First-principles data

According to PBEsol on r2SCAN+rVV10 geometries, a shorted capacitor of monoclinic (P21/c) Hf0.5Zr0.5O2 (001) between Pt(110) electrodes (8 cation planes thick, ordered alloy, clamped to the polar phase's lattice, twofold axis a along the polar phase's long axis, fcc Pt strained to fit the film, abrupt single-domain model) (remark: not checked against measurements; the electrode is strained by up to 5.7%; an electrode reconstructed) has an out-of-plane electric field in the film (magnitude) of 0.0 MV/cm.